Calculated properties

the reaction CCHCH2CH(O)CHC* → CCHCH(O)CH2CC* + H* on W(110) / RPBE//rev-vdW-DF2 / forward activation barrier from the adsorbed reactant 0.60 eV
elementary step Ta(CH3O)3(NH2)(ad) → Ta(CH3O)3(ad) + NH2(ad) on ε-TaN(10-11) terminated by N atoms / rev-vdW-DF2 (remark: this method missed its lab check) / forward activation barrier from the adsorbed reactant 0.86 eV
CH3NCH2* → CH2NCH2* + H* on the Mo/N-terminated β-Mo2N(001) surface / RPBE//rev-vdW-DF2 / forward activation barrier from the adsorbed reactant 0.77 eV / saddle-point energy with respect to the gaseous reactant -0.51 eV
the reaction Mo((CH3)3CN)2(N(CH3)2)2* → Mo((CH3)3CN)2(N(CH3)2)* + N(CH3)2* on Mo(110) precovered with 9.1 O per nm², 1.75 nm² cell / optB88-vdW//rev-vdW-DF2 (remark: the same calculation in rev-vdW-DF2 missed its lab check on clean surfaces' barriers; the layer rearranges into a higher form than its reference, and a lower one may exist; the saddle has no imaginary mode on a rigid slab) / forward activation barrier from the adsorbed reactant 0.25 eV
reaction Ti(N(CH3)2)2* → Ti(N(CH3)2)* + N(CH3)2* on N/Ti-terminated TiN(100) / RPBE//rev-vdW-DF2 / forward activation barrier from the adsorbed reactant 2.11 eV
reaction Al(N(CH3)2)(iPr-amd)* → Al(iPr-amd)* + N(CH3)2* on Al/Ni-terminated NiAl(110), iPr-amd: N,N'-diisopropylacetamidinate / rev-vdW-DF2 (remark: this method missed its lab check; the saddle has no imaginary mode on a rigid slab; the saddle is mainly another motion than the bond's breaking) / forward activation barrier from the adsorbed reactant 1.02 eV
reaction Ti(CH3CH(CH3)O)(CH3C(CH3)O)* → Ti(CH3CH(CH3)O)* + CH3C(CH3)O* on Al-terminated γ-TiAl(110) / RPBE//rev-vdW-DF2 (remark: may include the slab's own magnetism) / forward activation barrier from the adsorbed reactant 1.78 eV
CH3NHC* → CH3NC* + H* on Ru(0001) / r2SCAN+rVV10//rev-vdW-DF2 (remark: the same calculation in rev-vdW-DF2 missed its lab check) / forward activation barrier from the adsorbed reactant 1.20 eV
CHNH2* → CHNH* + H* on Cu(111) / r2SCAN+rVV10//rev-vdW-DF2 (remark: the same calculation in rev-vdW-DF2 missed its lab check) / forward activation barrier from the adsorbed reactant 1.12 eV
CH3C* → CH3* + C* reaction on aluminum-terminated θ-CuAl2(001) / RPBE//rev-vdW-DF2 / forward activation barrier from the adsorbed reactant 2.11 eV
HCl(ads) → Cl(ads) + H(ads) over Rh(111) at 7.9 nm⁻² CO precoverage, surface cell area 1.01 nm² / r2SCAN+rVV10//rev-vdW-DF2 (remark: the same calculation in rev-vdW-DF2 missed its lab check on clean surfaces' barriers; the slab's lower magnetic state isn't used) / forward activation barrier from the adsorbed reactant 0.17 eV / reverse activation barrier from the separately adsorbed products 1.14 eV
the reaction Pt(CH3)(cod)* → Pt(cod)* + CH3* on Si-terminated PtSi(011) (axes b < a < c), cod: 1,5-cyclooctadiene / optB88-vdW//rev-vdW-DF2 (remark: the same calculation in rev-vdW-DF2 missed its lab check) / forward activation barrier from the adsorbed reactant 0.41 eV